Task: estimate the DFT (PBEsol) result for Bi substituting for Cd in Mg2CdZnS4 (space group I-42m) (1 in 4).
Answer: substitutional energy 2.53 eV

Task: estimate the BEEF-vdW result for niobium on the germanium site in orthorhombic Ge1 Mg2 O4 (space group Imma) (1 in 4).
Answer: total magnetic moment per cell 0.925 μ_B and maximum atom-resolved spin moment 0.678 μ_B

Q: What does DFT (r2SCAN) give for gadolinium on the strontium site in tetragonal SrCuO2 (1 in 8) (remark: doubtful)?
A: The substitutional energy is -2.51 eV.

Task: estimate the WC result for the (10-10) facet of hexagonal Al3 Pd2 Sc3 Si1 (space group P-62m) (6.1 Å film).
Answer: vacuum work function 3.12 eV

Q: What does r2SCAN+rVV10+SOC give for lead on the antimony site in tetragonal Mo5 Sb4 (space group I4/m) (1 in 12) (remark: doubtful: it includes the strain energy of another functional's geometry)?
A: The substitutional energy is 0.90 eV.

Task: estimate the r2SCAN+SOC result for tetragonal Ag3 Pd1 Sc4 (space group P4/mmm) (remark: doubtful: it includes the strain energy of another functional's geometry).
Answer: formation enthalpy -0.45 eV/atom

Q: What does DFT (r2SCAN) give for a neutral germanium-on-silicon antisite (site 6 of 9) in triclinic Ge1 Si9 Sn2 (space group P1) (24-atom cell, from the pure elements)?
A: The formation energy E_f is -0.02 eV.

Q: What does HSE12 give for the (100) facet of tetragonal Ba1 Cu2 Ga1 S4 (space group I-42m) (15.8 Å film) (remark: doubtful: the cell's symmetry or starting geometry may have kept it from a lower structure)?
A: The vacuum work function is 5.85 eV.

Q: What does r2SCAN+SOC give for the (11-20) facet of rhombohedral Au1 Ba2 Mg1 (space group R3m) (9.5 Å film)?
A: The vacuum work function is 2.67 eV.

Task: estimate the MACE-MPA-0 (machine-learned potential) result for monoclinic As1 Bi2 La1 Te1 Y3 (space group C2/m).
Answer: B0 56 GPa

Q: What does DFT (r2SCAN) give for hexagonal C2 Mo1 Nb1 (space group P-62m)?
A: The B0 is 317 GPa.

Task: estimate the hybrid DFT (HSE06) result for the (100) facet of orthorhombic Ca6 Sn1 Zn5 (space group Immm) (7.7 Å film).
Answer: computed bandgap 0.00 eV